formula	system	functional	remark	areal density of N(film)–Al(electrode) contacts [per nm²]	closest N(film)···Al(electrode) contact [Å]	average N–Al contact length (N in the film, Al in the electrode) [Å]	areal density of O(film)–Al(electrode) contacts [per nm²]	closest O(film)···Al(electrode) contact [Å]	average O–Al contact length (O in the film, Al in the electrode) [Å]
short-circuited metal-ferroelectric-metal capacitor with (001)-oriented Pca21 Hf$_{0.5}$Zr$_{0.5}$O$_2$ and RuAl(110) electrodes	8 cation planes thick, ordered alloy, CsCl-type RuAl strained to fit the film, abrupt single-domain model, polarization counted from cubic fluorite, with 1/2 O removed and 1/2 N added for each outermost cation at its top interface, polarized toward the top interface, at the interface that the polarization points toward	r²SCAN+rVV10	not checked against measurements	3.8	1.93	1.93	1.3	1.95	1.95